Simulation summary

1. monoclinic O₄Y₂ in C2/m, temperature: 300, grain: 20: Boltzmann equation in PET-MAD, on a structure that the potential relaxed and DFT didn't relative coherence contribution to the lattice thermal conductivity at 300 K (BTE, machine-learned potential) 1.06 %, 4-phonon scattering normalised by total scattering for heat-transporting modes at 300 K (phonon Boltzmann equation, MLFF) 3.2 %, thermal-conductivity-weighted median phonon mean free path at 300 K from the BTE with a machine-learning interatomic potential 37.0 nm, a-axis lattice thermal conductivity at 300 K (BTE, machine-learned potential) 18.65 W m-1 K-1, phononic thermal conductivity κ_ph parallel to the crystallographic b axis at 300 K from the BTE with a machine learning potential (MLP) 18.21 W m-1 K-1, κ_L along c at 300 K (MLIP-BTE) 14.58 W m-1 K-1